Computed values

According to LDA, perovskite CaTiO3 with 1 Zn for Ti and 2 Ta for Ti in 8 formula units (lowest arrangement found, stress-free, space group P1, pseudocubic axes a ≤ b ≤ c) (remark: the same calculation in r2SCAN+rVV10 missed its lab check; the cell is polar, so this may be a frozen ferroelectric's response) has a soft-mode wavenumber along a of 60 cm-1, a soft-mode frequency ωs in the b direction of 60 cm-1, a soft-mode frequency (E ∥ c) of 178 cm-1, a fractional soft-mode contribution to ε_ion along a of 0.19, a soft-mode fraction of the ionic dielectric constant along b of 0.43 and a relative weight of the soft mode in the phonon part of the permittivity (E ∥ c) of 0.16.